Calculated properties

Ag4Zn intermetallic (C2/m, #12), platinum on the silver site, 1 in 24 | BEEF-vdW | DOS near E_F (about ±0.4 eV): 0.274 states/eV per atom
iron tin germanide Fe4Sn3Ge (P4/mmm, #123) | GGA-PBEsol | DOS near E_F (about ±0.4 eV): 0.852 states/eV per atom
Ti3Ta3C4Si2 (P-3m1) | GGA-PBEsol | DOS near E_F (about ±0.4 eV): 0.337 states/eV per atom
CsNa2Bi intermetallic (P-3m1, #164), neutral sodium vacancy (6-fold site), 32-atom cell | GGA-PBEsol | DOS near E_F (about ±0.4 eV): 0.671 states/eV per atom
Nb11W5 (Pm-3m), neutral W vacancy (site 2 of 3), 32-atom cell | HSE06 hybrid DFT | DOS near E_F (about ±0.4 eV): 0.881 states/eV per atom
Nb2AlC MAX phase, selenium on the carbon site, 1 in 8 | r2SCAN meta-GGA | DOS near E_F (about ±0.4 eV): 0.393 states/eV per atom
pyrite-type palladium diselenide, tin on the palladium site, 1 in 8 | GGA-PBEsol | DOS near E_F (about ±0.4 eV): 0.574 states/eV per atom
RhCu2Al4 (Cmmm) | SOGGA | DOS near E_F (about ±0.4 eV): 0.233 states/eV per atom
RuIr2Cu2Al4 intermetallic (C2, #5), manganese on the ruthenium site, 1 in 4 | BEEF-vdW | DOS near E_F (about ±0.4 eV): 0.625 states/eV per atom | near-E_F spin polarization: 4.55 % | total magnetization of the cell: 3.218 μ_B | maximum local spin moment: 2.091 μ_B
MnCr2GeTe6 (R3, #146), tin on the chromium site (site 1 of 2), 1 in 6 | r2SCAN meta-GGA | DOS near E_F (about ±0.4 eV): 0.354 states/eV per atom | near-E_F spin polarization: 52.95 % | total magnetization of the cell: 24.27 μ_B | maximum local spin moment: 3.730 μ_B
Cr9Ru4 intermetallic (R-3m, #166) | r2SCAN meta-GGA | DOS near E_F (about ±0.4 eV): 0.976 states/eV per atom
yttrium aluminum silicide Y2Al3Si2 (C2/m, #12) | r2SCAN meta-GGA | DOS near E_F (about ±0.4 eV): 0.272 states/eV per atom
platinum tin silicide Pt2SnSi2 (P63/mmc, #194), aluminum on the tin site, 1 in 8 | r2SCAN meta-GGA | DOS near E_F (about ±0.4 eV): 0.278 states/eV per atom
NiCu2Al3 intermetallic (P4/mmm, #123), gold on the copper site, 1 in 8 | HSE06 hybrid DFT | DOS near E_F (about ±0.4 eV): 0.169 states/eV per atom
Au6CuAl2 intermetallic (Fmmm, #69), lead on the aluminum site, 1 in 6 | r2SCAN meta-GGA | DOS near E_F (about ±0.4 eV): 0.289 states/eV per atom
HfZrCN (I-4m2, #119), neutral hafnium antisite on the zirconium site (next to 4 C and 2 N), 32-atom cell | GAM | DOS near E_F (about ±0.4 eV): 0.240 states/eV per atom
barium iridium bismuth nitride Ba2IrBiN (P4/mmm, #123) | optPBE-vdW | DOS near E_F (about ±0.4 eV): 0.424 states/eV per atom
AuCu I, zinc on the copper site, 1 in 16 | mBEEF | DOS near E_F (about ±0.4 eV): 0.282 states/eV per atom
Ta3Nb13 intermetallic (Amm2, #38), tungsten on the tantalum site (next to 6 Nb and 2 Ta), 1 in 6 | HSE06 hybrid DFT | DOS near E_F (about ±0.4 eV): 1.089 states/eV per atom
MoCo3Si4 (R3), Al substituting for Si (next to 6 Co, 1 Mo and 6 Si), 1 in 16 | r2SCAN meta-GGA | DOS near E_F (about ±0.4 eV): 0.700 states/eV per atom
Sr2Ga3 intermetallic (Cmcm, #63) | GGA-PBEsol | DOS near E_F (about ±0.4 eV): 0.615 states/eV per atom
Sr2Ir3PtGa4 intermetallic (P-4m2, #115), lithium on the gallium site (site 1 of 3), 1 in 16 | GGA-PBEsol | DOS near E_F (about ±0.4 eV): 0.365 states/eV per atom
rhombohedral Bi (R-3m) | HSEsol (remark: doubtful) | DOS near E_F (about ±0.4 eV): 0.113 states/eV per atom
L10 VRh | WC | DOS near E_F (about ±0.4 eV): 1.108 states/eV per atom